Computed values

Q: What does r2SCAN give for Na₃AgSe₂ (No. 72)?
A: The G is 14 GPa and the elastic modulus is 37 GPa.

Q: What does r2SCAN give for Ba₂Mn₂Bi₂O (No. 194)?
A: The G is 26 GPa and the elastic modulus is 65 GPa.

Task: estimate the r2SCAN+rVV10 result for Zr2TiO6 (P42/mnm).
Answer: G 104 GPa and elastic modulus 270 GPa

Q: What does r2SCAN+rVV10 give for AlB2-type niobium diboride (No. 191)?
A: The G is 215 GPa and the elastic modulus is 521 GPa.
As measured, NbB2 (P6/mmm) has a Young's modulus of 637 GPa (298 K).